Relaxed structures from a DFT study of N2 adsorbed on α-cristobalite SiO2(101) with 4.9 F per nm²

They can include metastable forms and reference structures, such as a clean host or a free molecule. Learned potentials proposed many of the starting structures, and made any amorphous part.

A slab (F8H8N2O56Si32), relaxed in r2SCAN+rVV10 with the first 40 atoms held:
106
Lattice="12.8567 0 0 -2.0524 12.6918 0 0 0 25" pbc="T T F"
H 7.08 2.814 5
H 3.353 5.987 5
H -0.375 9.16 5
H 8.755 12.333 5
H 1.73 0.184 5.474
H 10.859 3.357 5.474
H 7.132 6.53 5.474
H 3.405 9.703 5.474
O 5.86 1.102 6.332
O 2.133 4.275 6.332
O 11.262 7.448 6.332
O 7.535 10.621 6.332
Si 6.589 2.542 6.355
Si 2.862 5.715 6.355
Si -0.866 8.888 6.355
Si 8.264 12.061 6.355
Si 2.254 0.294 6.843
O 9.267 0.518 6.773
Si 11.383 3.467 6.843
O 5.539 3.691 6.773
Si 7.656 6.64 6.843
O 1.812 6.864 6.773
Si 3.929 9.813 6.843
O 10.941 10.037 6.773
O 0 2.816 6.898
O 9.129 5.989 6.898
O 5.402 9.162 6.898
O 1.675 12.335 6.898
Si 5.232 0.017 7.345
O 2.383 1.84 7.29
Si 1.505 3.19 7.345
O 11.512 5.013 7.29
Si 10.634 6.363 7.345
O 7.785 8.186 7.29
Si 6.907 9.536 7.345
O 4.058 11.358 7.29
O 7.806 2.577 7.414
O 4.078 5.75 7.414
O 0.351 8.923 7.414
O 9.48 12.096 7.414
Si 9.104 1.718 7.845
Si 5.376 4.892 7.844
Si 1.649 8.064 7.845
Si 10.778 11.238 7.845
O 10.408 2.673 7.866
O 6.68 5.846 7.866
O 2.953 9.019 7.865
O -0.774 12.192 7.865
O 5.264 0.647 8.832
O 1.54 3.82 8.833
O 10.663 6.987 8.835
O 6.935 10.168 8.832
O 8.902 1.124 9.33
O 5.174 4.297 9.329
O 1.449 7.469 9.33
O 10.579 10.642 9.33
Si 4.718 0.368 10.324
O 0.252 2.103 10.313
Si 0.989 3.54 10.323
O 9.382 5.271 10.331
Si 10.117 6.71 10.328
O 5.653 8.446 10.311
Si 6.386 9.886 10.323
O 1.924 11.624 10.319
O 3.671 1.523 10.739
O -0.057 4.695 10.737
O 9.07 7.865 10.74
O 5.334 11.031 10.747
Si 9.52 1.266 10.818
Si 5.791 4.448 10.816
Si 2.065 7.619 10.819
Si -1.663 10.792 10.819
O 10.994 0.614 10.871
O 7.26 3.786 10.877
O 3.536 6.96 10.881
O -0.192 10.132 10.882
O 9.656 2.818 11.246
O 5.937 6 11.236
O 2.208 9.173 11.237
O -1.517 12.345 11.237
Si 12.498 0.988 11.301
Si 8.765 4.153 11.312
Si 5.043 7.334 11.303
Si 1.315 10.507 11.306
O 5.936 0.409 11.378
O 2.202 3.577 11.387
O 11.336 6.755 11.383
O 7.605 9.925 11.38
O 8.552 0.474 11.827
Si 3.509 2.731 11.797
O 4.808 3.678 11.831
Si -0.218 5.903 11.797
O 1.085 6.843 11.833
Si 8.908 9.076 11.796
O 10.211 10.017 11.831
Si 5.182 12.247 11.801
F 12.527 1.556 12.766
F 8.787 4.714 12.781
F 5.078 7.904 12.767
F 1.347 11.073 12.772
F 3.312 2.148 13.238
F -0.428 5.318 13.235
F 8.699 8.495 13.236
F 4.966 11.67 13.242
N 6.819 2.3 13.956
N 6.381 2.872 14.777

A slab (F8H8N2O56Si32), relaxed in r2SCAN+rVV10 with the first 40 atoms held:
106
Lattice="12.8567 0 0 -2.0524 12.6918 0 0 0 25" pbc="T T F"
H 7.08 2.814 5
H 3.353 5.987 5
H -0.375 9.16 5
H 8.755 12.333 5
H 1.73 0.184 5.474
H 10.859 3.357 5.474
H 7.132 6.53 5.474
H 3.405 9.703 5.474
O 5.86 1.102 6.332
O 2.133 4.275 6.332
O 11.262 7.448 6.332
O 7.535 10.621 6.332
Si 6.589 2.542 6.355
Si 2.862 5.715 6.355
Si -0.866 8.888 6.355
Si 8.264 12.061 6.355
Si 2.254 0.294 6.843
O 9.267 0.518 6.773
Si 11.383 3.467 6.843
O 5.539 3.691 6.773
Si 7.656 6.64 6.843
O 1.812 6.864 6.773
Si 3.929 9.813 6.843
O 10.941 10.037 6.773
O 0 2.816 6.898
O 9.129 5.989 6.898
O 5.402 9.162 6.898
O 1.675 12.335 6.898
Si 5.232 0.017 7.345
O 2.383 1.84 7.29
Si 1.505 3.19 7.345
O 11.512 5.013 7.29
Si 10.634 6.363 7.345
O 7.785 8.186 7.29
Si 6.907 9.536 7.345
O 4.058 11.358 7.29
O 7.806 2.577 7.414
O 4.078 5.75 7.414
O 0.351 8.923 7.414
O 9.48 12.096 7.414
Si 9.104 1.718 7.845
Si 5.376 4.892 7.844
Si 1.649 8.064 7.845
Si 10.778 11.238 7.845
O 10.408 2.673 7.866
O 6.68 5.846 7.865
O 2.953 9.019 7.865
O -0.774 12.192 7.865
O 5.264 0.647 8.832
O 1.54 3.821 8.833
O 10.664 6.989 8.835
O 6.935 10.169 8.832
O 8.902 1.125 9.33
O 5.172 4.298 9.329
O 1.449 7.469 9.33
O 10.579 10.642 9.33
Si 4.717 0.367 10.323
O 0.255 2.102 10.314
Si 0.99 3.54 10.323
O 9.386 5.268 10.328
Si 10.118 6.708 10.327
O 5.653 8.443 10.308
Si 6.386 9.883 10.322
O 1.924 11.623 10.318
O 3.671 1.522 10.74
O -0.057 4.694 10.739
O 9.069 7.861 10.741
O 5.332 11.026 10.748
Si 9.52 1.266 10.818
Si 5.791 4.447 10.815
Si 2.064 7.619 10.819
Si -1.664 10.791 10.819
O 10.995 0.615 10.87
O 7.261 3.788 10.869
O 3.535 6.96 10.88
O -0.192 10.133 10.882
O 9.655 2.817 11.25
O 5.936 5.999 11.238
O 2.208 9.172 11.237
O -1.518 12.344 11.238
Si 12.499 0.988 11.302
Si 8.765 4.153 11.311
Si 5.043 7.333 11.302
Si 1.315 10.507 11.305
O 5.937 0.407 11.378
O 2.205 3.579 11.385
O 11.337 6.755 11.382
O 7.604 9.922 11.38
O 8.553 0.469 11.824
Si 3.51 2.731 11.797
O 4.811 3.675 11.831
Si -0.218 5.903 11.797
O 1.085 6.843 11.833
Si 8.908 9.073 11.796
O 10.211 10.014 11.83
Si 5.182 12.244 11.799
F 12.527 1.556 12.767
F 8.786 4.723 12.776
F 5.077 7.907 12.765
F 1.348 11.074 12.771
F 3.311 2.149 13.238
F -0.428 5.319 13.236
F 8.699 8.493 13.236
F 4.966 11.676 13.243
N 6.877 2.337 13.923
N 6.342 2.532 14.855

A slab (F8H8N2O56Si32), relaxed in r2SCAN+rVV10 with the first 40 atoms held:
106
Lattice="12.8567 0 0 -2.0524 12.6918 0 0 0 25" pbc="T T F"
H 7.08 2.814 5
H 3.353 5.987 5
H -0.375 9.16 5
H 8.755 12.333 5
H 1.73 0.184 5.474
H 10.859 3.357 5.474
H 7.132 6.53 5.474
H 3.405 9.703 5.474
O 5.86 1.102 6.332
O 2.133 4.275 6.332
O 11.262 7.448 6.332
O 7.535 10.621 6.332
Si 6.589 2.542 6.355
Si 2.862 5.715 6.355
Si -0.866 8.888 6.355
Si 8.264 12.061 6.355
Si 2.254 0.294 6.843
O 9.267 0.518 6.773
Si 11.383 3.467 6.843
O 5.539 3.691 6.773
Si 7.656 6.64 6.843
O 1.812 6.864 6.773
Si 3.929 9.813 6.843
O 10.941 10.037 6.773
O 0 2.816 6.898
O 9.129 5.989 6.898
O 5.402 9.162 6.898
O 1.675 12.335 6.898
Si 5.232 0.017 7.345
O 2.383 1.84 7.29
Si 1.505 3.19 7.345
O 11.512 5.013 7.29
Si 10.634 6.363 7.345
O 7.785 8.186 7.29
Si 6.907 9.536 7.345
O 4.058 11.358 7.29
O 7.806 2.577 7.414
O 4.078 5.75 7.414
O 0.351 8.923 7.414
O 9.48 12.096 7.414
Si 9.104 1.718 7.845
Si 5.376 4.892 7.845
Si 1.649 8.065 7.844
Si 10.778 11.237 7.845
O 10.408 2.673 7.866
O 6.68 5.846 7.865
O 2.953 9.019 7.865
O -0.774 12.192 7.865
O 5.26 0.649 8.833
O 1.537 3.821 8.832
O 10.669 6.994 8.833
O 6.936 10.161 8.835
O 8.904 1.123 9.33
O 5.174 4.298 9.33
O 1.446 7.471 9.329
O 10.578 10.643 9.33
Si 4.71 0.367 10.323
O 0.247 2.106 10.318
Si 0.989 3.542 10.323
O 9.381 5.277 10.314
Si 10.118 6.714 10.323
O 5.654 8.444 10.329
Si 6.389 9.883 10.327
O 1.923 11.619 10.31
O 3.658 1.512 10.746
O -0.056 4.697 10.738
O 9.072 7.869 10.737
O 5.342 11.038 10.739
Si 9.518 1.274 10.819
Si 5.792 4.44 10.818
Si 2.062 7.622 10.816
Si -1.664 10.794 10.819
O 10.989 0.614 10.884
O 7.266 3.788 10.872
O 3.532 6.96 10.875
O -0.193 10.133 10.883
O 9.664 2.827 11.237
O 5.928 5.992 11.246
O 2.208 9.174 11.236
O -1.52 12.347 11.236
Si 12.496 0.99 11.306
Si 8.771 4.162 11.302
Si 5.037 7.327 11.312
Si 1.315 10.508 11.303
O 5.928 0.405 11.38
O 2.207 3.582 11.379
O 11.331 6.751 11.386
O 7.607 9.928 11.384
O 8.535 0.499 11.831
Si 3.506 2.728 11.8
O 4.824 3.646 11.826
Si -0.219 5.905 11.797
O 1.08 6.851 11.831
Si 8.91 9.077 11.797
O 10.213 10.018 11.833
Si 5.18 12.249 11.796
F 12.53 1.556 12.772
F 8.8 4.73 12.767
F 5.06 7.891 12.779
F 1.35 11.078 12.767
F 3.291 2.154 13.242
F -0.416 5.321 13.237
F 8.702 8.491 13.235
F 4.971 11.667 13.235
N 3.121 5.494 13.952
N 2.661 5.971 14.82

A slab (F8H8N2O56Si32), relaxed in r2SCAN+rVV10 with the first 40 atoms held:
106
Lattice="12.8567 0 0 -2.0524 12.6918 0 0 0 25" pbc="T T F"
H 7.08 2.814 5
H 3.353 5.987 5
H -0.375 9.16 5
H 8.755 12.333 5
H 1.73 0.184 5.474
H 10.859 3.357 5.474
H 7.132 6.53 5.474
H 3.405 9.703 5.474
O 5.86 1.102 6.332
O 2.133 4.275 6.332
O 11.262 7.448 6.332
O 7.535 10.621 6.332
Si 6.589 2.542 6.355
Si 2.862 5.715 6.355
Si -0.866 8.888 6.355
Si 8.264 12.061 6.355
Si 2.254 0.294 6.843
O 9.267 0.518 6.773
Si 11.383 3.467 6.843
O 5.539 3.691 6.773
Si 7.656 6.64 6.843
O 1.812 6.864 6.773
Si 3.929 9.813 6.843
O 10.941 10.037 6.773
O 0 2.816 6.898
O 9.129 5.989 6.898
O 5.402 9.162 6.898
O 1.675 12.335 6.898
Si 5.232 0.017 7.345
O 2.383 1.84 7.29
Si 1.505 3.19 7.345
O 11.512 5.013 7.29
Si 10.634 6.363 7.345
O 7.785 8.186 7.29
Si 6.907 9.536 7.345
O 4.058 11.358 7.29
O 7.806 2.577 7.414
O 4.078 5.75 7.414
O 0.351 8.923 7.414
O 9.48 12.096 7.414
Si 9.104 1.718 7.846
Si 5.376 4.891 7.845
Si 1.649 8.065 7.846
Si 10.778 11.238 7.845
O 10.408 2.673 7.866
O 6.68 5.846 7.865
O 2.953 9.019 7.865
O -0.774 12.192 7.865
O 5.262 0.643 8.835
O 1.534 3.82 8.834
O 10.665 6.992 8.834
O 6.94 10.163 8.835
O 8.903 1.124 9.331
O 5.176 4.297 9.33
O 1.447 7.473 9.332
O 10.574 10.646 9.33
Si 4.711 0.362 10.324
O 0.241 2.098 10.307
Si 0.98 3.535 10.322
O 9.369 5.279 10.317
Si 10.113 6.713 10.323
O 5.646 8.45 10.317
Si 6.386 9.886 10.324
O 1.926 11.614 10.319
O 3.663 1.516 10.737
O -0.072 4.683 10.74
O 9.069 7.871 10.737
O 5.342 11.043 10.736
Si 9.513 1.275 10.821
Si 5.785 4.446 10.821
Si 2.058 7.617 10.823
Si -1.667 10.796 10.818
O 10.983 0.614 10.89
O 7.255 3.787 10.89
O 3.532 6.962 10.884
O -0.197 10.139 10.875
O 9.657 2.829 11.238
O 5.929 5.999 11.24
O -1.524 12.348 11.242
Si 12.492 0.99 11.305
Si 8.764 4.163 11.308
Si 5.038 7.335 11.307
O 2.195 9.167 11.254
Si 1.307 10.506 11.313
O 5.926 0.406 11.385
O 2.193 3.571 11.384
O 11.329 6.749 11.382
O 7.599 9.922 11.389
O 8.531 0.502 11.834
Si 3.5 2.725 11.796
O 4.8 3.671 11.83
Si -0.226 5.896 11.796
O 1.085 6.824 11.828
Si 8.907 9.078 11.797
O 10.206 10.024 11.831
Si 5.178 12.249 11.798
F 12.53 1.567 12.767
F 8.801 4.732 12.773
F 5.073 7.903 12.772
F 1.342 11.089 12.772
F 3.295 2.141 13.235
F -0.438 5.322 13.238
F 8.712 8.492 13.238
F 4.971 11.662 13.235
N -0.528 8.735 13.891
N -1.064 8.391 14.78
